Computed values

GeCl₄ (I4̄3m) was studied in r²SCAN, where its net magnetization equals 0.00 μB per atom. Within r²SCAN, PaC (Fm3̄m) is found to have a formation energy of -0.57 eV atom⁻¹. Within r²SCAN, NaAlS₂ (P3̄m1) is found to have a net magnetization of 0.00 μB per atom. Within r²SCAN, Pm2Bi4O9 (C2/m) is found to have a formation energy of -2.04 eV atom⁻¹. Mn₂CuSb₂ (P6̄m2) was studied in r²SCAN+rVV10, where its theoretical density equals 7.25 g/cm^3, its energy above the convex hull of competing phases equals 144 meV per atom, its cohesive energy per atom equals 3.38 eV atom⁻¹ and its density of states at the Fermi energy equals 0.41 per eV per atom. Within r²SCAN, Li₂NiGa₃ (P3̄m1) is found to have a volume per atom of 13.1 Å³ per atom. KAuTe (Pmc2₁) was studied in GGA-PBE, where its formation energy equals -0.67 eV atom⁻¹. Within r²SCANh, BeCrF₄ (C2/c) is found to have a volume per atom of 13.6 Å³ per atom. RbTlBr₃ (P1̄) was studied in HSE, where its calculated lowest direct bandgap equals 2.85 eV. GdCr(NH₂)₆ (R3̄) was studied in r²SCAN+rVV10, where its calculated lowest direct bandgap equals 3.15 eV. Within r²SCAN, Cs₂AgRhI₆ (Fm3̄m) is found to have a formation energy of -0.88 eV atom⁻¹. Within r²SCANh, Na₂PdH₃ (Cmmm) is found to have a calculated E_gap of 2.30 eV. Na₂NiSiO₄ (Pc) was studied in r²SCAN+U, where its volume per atom equals 12.6 Å³ per atom. Tl₃InAs₂ (P1̄) was studied in r²SCAN+rVV10, where its calculated E_gap equals 0.00 eV. Within HSE, scheelite-type RbIO₄ is found to have a calculated lowest direct bandgap of 4.35 eV. Within GGA-PBE, LiSr₂Si₃ (Fmmm) is found to have a theoretical density of 3.07 g/cm^3, an energy above the convex hull of competing phases of -11 meV per atom, a cohesive energy per atom of 3.53 eV atom⁻¹ and a density of states at the Fermi energy of 0.23 per eV per atom. Within r²SCAN, Li5CuO3 (Cmme) is found to have a net magnetization of 0.00 μB per atom. Rb2AuGaCl6 (Fm-3m) was studied in HSEsol, where its volume per atom equals 25.4 Å³ per atom. Ti₄RuSi₃ (I4/mcm) was studied in GGA-PBE, where its maximum atomic magnetic moment μ_max equals 0.48 μB, its μ_0M_s equals 0.00 T, its absolute value of the spin polarization at E_F equals 0.0 % and its FM stabilisation energy against the most favourable competing order equals -3 meV per magnetic atom. Within r²SCAN, Mg₂Fe(CN)₆ (P3̄1m) is found to have a theoretical density of 2.21 g/cm^3, an energy above the convex hull of competing phases of 191 meV per atom and a cohesive energy per atom of 5.73 eV atom⁻¹. LaGdCuO₄ (I4mm) was studied in r²SCAN, where its theoretical density equals 7.42 g/cm^3, its energy above the convex hull of competing phases equals 6 meV per atom and its cohesive energy per atom equals 6.18 eV atom⁻¹. LiFeF₄ (P2/c) was studied in HSE, where its decrease in HSE06 E_g on switching to the FM configuration equals 0.28 eV and its HSE06 band gap in the ferromagnetic state equals 4.97 eV. Within r²SCAN+rVV10, ordered K₀.₅Na₁.₅O (R3̄m) is found to have a formation energy of -1.28 eV atom⁻¹. Within r²SCAN+D4, C₅H₃O₂N₂Cl (P1) is found to have a theoretical density of 1.79 g/cm^3 and an energy above the convex hull of competing phases of 503 meV per atom. Within GGA-PBE, Cs₇GdO₄S (R3) is found to have a maximum atomic magnetic moment μ_max of 6.74 μB, a μ_0M_s of 0.17 T and a FM stabilisation energy against the most favourable competing order of 0.0 meV per magnetic atom. ZrIBr (Pnma) was studied in r²SCAN+rVV10, where its theoretical density equals 5.71 g/cm^3, its energy above the convex hull of competing phases equals 3 meV per atom and its cohesive energy per atom equals 4.25 eV atom⁻¹. MgTiN₂ (R3̄m) was studied in HSE, where its net magnetization equals 0.00 μB per atom. LaFe₃(BO₃)₄ (R32) was studied in GGA-PBE, where its net magnetization equals 0.00 μB per atom. Within HSE, La2Co2O5 (Ima2) is found to have a volume per atom of 13.6 Å³ per atom. Measurements on MnUO4 (Imma) find a density of 7.57 g/cm³ (X-ray density). MnUO₄ (Imma) was studied in r²SCAN+U, where its theoretical density equals 7.59 g/cm^3 and its energy above the convex hull of competing phases equals -22 meV per atom. Within r²SCAN, TaRhSi (Pnma) is found to have a formation energy of -0.89 eV atom⁻¹. Within r²SCAN, WC-type NbN (P6̄m2) is found to have a net magnetization of 0.00 μB per atom.